Computed values

With PET-OMAD-S (machine-learned potential), we obtain for Ta5V2 (No. 166) a bulk elastic modulus of 173 GPa. With r2SCAN+D3(BJ), we obtain for Pt4Se3S5 (Pm) a bulk elastic modulus of 48 GPa. With r2SCAN+rVV10, we obtain for Zr3SSeTe4 (No. 156) a bulk elastic modulus of 30 GPa. With PBEsol, we obtain for SrAgLiSi2 (No. 119) a bulk elastic modulus of 62 GPa. Calculations on NiAu2Zn (P4mm) with PET-OMat-S (machine-learned potential) yield a bulk elastic modulus of 135 GPa. With LDA, we obtain for Ag2CuSbTe4 (No. 121) a bulk elastic modulus of 54 GPa. Calculations on K2CdSnBr6 (No. 146) with PBEsol yield a bulk elastic modulus of 24 GPa. With SevenNet-l3i5 (machine-learned potential), we obtain for Ba2Mg2Te3Se (No. 6) a bulk elastic modulus of 38 GPa. With PBEsol, we obtain for TaZr2 (P6/mmm) a bulk elastic modulus of 131 GPa. With PBEsol, we obtain for Bi4O4TeS (No. 65) (remark: doubtful: it relaxed to a cell whose proportions differ from the given one's by over 8%) a bulk elastic modulus of 85 GPa. Calculations on In2Ga2S2TeSe (No. 6) with PET-MAD-S 1.6 (machine-learned potential) (remark: doubtful: it relaxed to a cell whose proportions differ from the given one's by over 8%) yield a bulk elastic modulus of 24 GPa. Calculations on CaPd3B (P4mm) with HSE06 yield a bulk elastic modulus of 127 GPa. Calculations on Al2AsSb (P-4m2) with HSE06 yield a bulk elastic modulus of 65 GPa. With PBEsol, we obtain for LiTiNO (No. 59) a bulk elastic modulus of 154 GPa. Calculations on AgRhPbS4 (No. 74) with PBEsol yield a bulk elastic modulus of 78 GPa. With MACE-MPA-0 (machine-learned potential), we obtain for Sr2RuCdO6 (C2/m) a bulk elastic modulus of 113 GPa. With vdW-DF2, we obtain for TlMgYCl6 (No. 149) a bulk elastic modulus of 20 GPa. With PET-MAD-S 1.6 (machine-learned potential), we obtain for Li2InAsS4 (No. 121) a bulk elastic modulus of 31 GPa. Calculations on Sc4AuZn3 (No. 123) with PBEsol yield a bulk elastic modulus of 92 GPa. Calculations on La4Sb2S3 (No. 164) with HSE06+D3(BJ) yield a bulk elastic modulus of 44 GPa. Calculations on BaSI (No. 71) with PBEsol yield a bulk elastic modulus of 20 GPa. Calculations on InGa3AsSb3 (No. 160) with PBEsol yield a bulk elastic modulus of 51 GPa. With PBEsol+SOC, we obtain for BaAsH (P21/m) a bulk elastic modulus of 32 GPa. Calculations on TiNbCN (No. 119) with PBEsol yield a bulk elastic modulus of 308 GPa. With PBEsol, we obtain for RbTlI2O6 (Pm) a bulk elastic modulus of 28 GPa. With Stillinger-Weber (force field), we obtain for Zn7S6Te (No. 44) a bulk elastic modulus of 87 GPa. Calculations on Ag2PtPd (No. 123) with MACE-MPA-0 (machine-learned potential) yield a bulk elastic modulus of 122 GPa. With MACE-MPA-0 (machine-learned potential), we obtain for CsRbK2CuAs2 (R3m) a bulk elastic modulus of 15 GPa. Calculations on SrCa2Al (No. 123) with HSE12s yield a bulk elastic modulus of 20 GPa. With PET-OMat-S (machine-learned potential), we obtain for SrAg2PbS4 (No. 121) a bulk elastic modulus of 44 GPa. With PBEsol, we obtain for CuNiSn (No. 129) a bulk elastic modulus of 126 GPa. With PBEsol, we obtain for Co2GaGe (Fm-3m) a bulk elastic modulus of 192 GPa.